Sc substituting for Cu at the Σ5 (310)[001] symmetric tilt grain boundary in fcc Cu, one Sc atom per 0.20 nm² of boundary, pulled along its normal at 0 K with the lateral lattice held, 40-site bicrystal 3.6 Å across at its narrowest with boundaries 12 Å apart, strain counted from the clean bicrystal's length | r2SCAN meta-GGA | most-stretched Cu–Cu bond length at 0% strain: 2.45 Å | largest void radius r_void to the nearest atomic center at ε = 0%: 2.0 Å